DFT results

- B in the Ge dangling-bond site backed by two Ge and one O, near the interface between HfO$_{2}$ and Ge(001), 0.3 Å into the Ge from interface 2, the lower (001) face of Ge against HfO2: HSE06 (remark: one site in one model; shallow levels aren't counted) single stable charge state over the full range of E$_{F}$ in the Ge gap 0.00 e
- N_Ge close to the GeO$_{2}$–Ge(001) interface, 4.0 Å into the Ge from interface 1: r2SCAN (remark: one site in one model; shallow levels aren't counted) single stable charge state over the full range of E$_{F}$ in the Ge gap -1 e